DFT results

Task: estimate the PBEsol result for a freestanding sheet of Zr₂TeS₂Se (on the lattice of Sn2TeS2Se).
Answer: electron work function 5.13 eV

Task: estimate the MS2 result for a freestanding sheet of Cd₂SeTe.
Answer: electron work function 4.87 eV

Q: What does PBE give for a freestanding sheet of NiO (-0.8% uniaxial strain in its plane, at right angles to a shortest lattice vector)?
A: The electron work function is 4.90 eV.

Task: estimate the PBE result for a freestanding sheet of Re₂Se₃Te (remark: doubtful).
Answer: electron work function 4.29 eV

Task: estimate the PBEsol result for a freestanding sheet of NbW₂S₆ (+2.4% uniaxial strain along a shortest lattice vector).
Answer: electron work function 5.80 eV

Task: estimate the PBE result for a freestanding sheet of VCl₃.
Answer: electron work function 5.84 eV

Q: What does WC give for a freestanding sheet of MoReS₄ (+2.4% biaxial strain in its plane)?
A: The electron work function is 4.42 eV.

Task: estimate the PW91 result for a sheet of Hf3NbSe8.
Answer: electron work function 5.14 eV

Q: What does PBEsol give for a sheet of Hf3VS8?
A: The electron work function is 5.84 eV.

Q: What does HSEsol give for a freestanding sheet of TiSnSe₄ (remark: doubtful: this k-mesh is coarse for a metal)?
A: The electron work function is 5.83 eV.

Q: What does r²SCAN give for a freestanding sheet of Zr₂P₂ClBr (-2% biaxial strain in its plane) (remark: doubtful)?
A: The electron work function is 3.93 eV.

Task: estimate the PBE result for a sheet of Nb2S3Se (+2.4% biaxial strain in its plane) (remark: doubtful).
Answer: electron work function 6.04 eV

Q: What does r²SCAN give for a freestanding sheet of NbMoS₄ (+1% uniaxial strain in its plane, at right angles to a shortest lattice vector)?
A: The electron work function is 6.17 eV.

Task: estimate the vdW-DF-cx result for a freestanding sheet of Cu₂Sb₂Se₅ (-2% biaxial strain in its plane).
Answer: electron work function 4.92 eV

Task: estimate the LDA result for a freestanding sheet of MoSe₂.
Answer: electron work function 4.82 eV

Task: estimate the PBE result for a freestanding sheet of CrTe₂.
Answer: electron work function 5.13 eV

Task: estimate the PBEsol result for a freestanding sheet of VMoO₅.
Answer: electron work function 5.44 eV

Task: estimate the PBE result for a freestanding sheet of ZrSnSe₄.
Answer: electron work function 5.73 eV

Q: What does optB88-vdW give for a freestanding sheet of AlGaMgS₄ (remark: doubtful)?
A: The electron work function is 7.73 eV.

Task: estimate the PBEsol result for a freestanding sheet of WPI (remark: doubtful).
Answer: electron work function 4.95 eV

Q: What does optB86b-vdW give for a freestanding sheet of HfTiS₂Se₂ (-1.6% biaxial strain in its plane)?
A: The electron work function is 5.59 eV.

Q: What does LDA give for a sheet of NbMoO4 (+1.2% biaxial strain in its plane)?
A: The electron work function is 7.65 eV.

Task: estimate the r2SCAN+rVV10 result for a freestanding sheet of HfPtS₂Te₂ (+1.5% uniaxial strain along a shortest lattice vector).
Answer: electron work function 4.73 eV

Q: What does r²SCAN give for a freestanding sheet of ZrCl (+1.6% biaxial strain in its plane) (remark: doubtful)?
A: The electron work function is 3.66 eV.